Calculated properties

formula  symmetry  case  functional  remark  result
hydroxyl-terminated bixbyite In₂O₃(111) with 3.4 bridging OH groups per square nanometer  -  N atom (in C4H13N2Si; bonded to 2 C and Si, and to In of the surface) of the adsorbed product of the step O-H* + SiH(NMe2)3 → O-SiH(NMe2)2* + HNMe2, areal coverage of 0.56 per square nanometer  r2SCAN+rVV10  the product may have lower forms  bond length N-C 1.48 Å; bond length N-Si 1.81 Å; bond length N-In (to the surface) 2.44 Å; height above the adsorbate-free surface's top heavy atom 0.7 Å
anatase TiO₂  I4₁/amd  Ni-for-Ti substitution (Ni_Ti), charge -1, spin 1/2, about D2d symmetry, nucleus: Ti with 6 O at 1.93 to 2.03 Å, 2.99 Å from the atom with the most spin, mean of 4 alike  HSE06  -  net spin on the atom (in its Voronoi cell) 0.002 electrons; net d spin on the atom (in its PAW sphere) 0.003 electrons